First-principles data

Crystal  System  Method  Remark  Quadrupole coupling C_Q of ⁷¹Ga [MHz]  Field-gradient asymmetry η
InGaZnO4 in the amorphous phase  Ga atom (neighbours O at 1.91, 1.93, 1.96 and 2.17 Å; H at 1.67 Å; nearest metal Ga at 3.10 Å; 1.67 Å from the defect) at an O vacancy holding one H (charge +1; as H on metal; the missing O was bonded to 1 In, 1 Ga and 1 Zn; nearest metals Ga at 2.0 Å, In at 2.3 Å, Zn at 2.5 Å, Ga at 2.8 Å and Ga at 3.2 Å)  DFT-r2SCAN  such values missed their lab check; a learned potential made the glass  -21.3  0.23